Computed values

[PBEsol] tetragonal ordered Mg0.5Hg0.25Zn0.25Se(100) surface (space group I-42m), t_film = 14.8 Å: E_surf = 0.8 J/m²
[HSE12] tetragonal ScRhAu2(100) surface (space group I4/mmm), t_film = 5.8 Å (remark: doubtful: it includes the strain energy of another functional's geometry): E_surf = 1.8 J/m²
[PBEsol] Al4PAs2Sb (space group I-42m), (100) surface, 5.7 Å film: E_surf = 0.5 J/m²
[HISS+SOC] cubic IrPtSi(110) surface (space group F-43m), t_film = 11.9 Å (remark: doubtful: it includes the strain energy of another functional's geometry): E_surf = 2.4 J/m²
[EAM (force field)] tetragonal Au4Cu3(100) surface (space group I4/mmm), t_film = 7.3 Å: E_surf = 1.5 J/m²
[optB88-vdW] tetragonal WPtAu(110) surface (space group P4/nmm), t_film = 9.8 Å (remark: doubtful: it includes the strain energy of another functional's geometry): E_surf = 2.4 J/m²
[MEAM (force field)] tetragonal Pd3Ni(100) surface (space group I4/mmm), t_film = 7.6 Å: E_surf = 1.7 J/m²
[r2SCAN+SOC] rhombohedral Y3Sc2(11-20) surface (space group R-3m), t_film = 5.1 Å (remark: doubtful: it includes the strain energy of another functional's geometry): E_surf = 1.2 J/m²
[r2SCAN] Hf2S3 (space group C2/m), (010) surface, 5.3 Å film: E_surf = 0.7 J/m²
[PET-OMat-S (machine-learned potential)] rhombohedral Sc4PdCu2Ga(10-10) surface (space group R-3m), t_film = 6.6 Å: E_surf = 1.3 J/m²
[PBEsol] tetragonal Ti2NbZn3(110) surface (space group P4/mmm), t_film = 7.9 Å: E_surf = 2.0 J/m²
[PBEsol] orthorhombic Zr2Co2Sn(110) surface (space group Cmmm), t_film = 7.4 Å: E_surf = 1.9 J/m²
[PET-OMat-S (machine-learned potential)] hexagonal Ca3ZnAl3Sn2(10-10) surface (space group P-62m), t_film = 18.8 Å: E_surf = 0.7 J/m²
[PBEsol] tetragonal Fe6CoPt2Ni(110) surface (space group P4mm), t_film = 3.8 Å: E_surf = 2.5 J/m²
[r2SCAN] cubic V3Ru(110) surface (space group Fm-3m), t_film = 8.4 Å: E_surf = 3.0 J/m²
[HISS+SOC] orthorhombic HfSnGe2O8(010) surface (space group Cmmm), t_film = 9.9 Å (remark: doubtful: it includes the strain energy of another functional's geometry): E_surf = 1.5 J/m²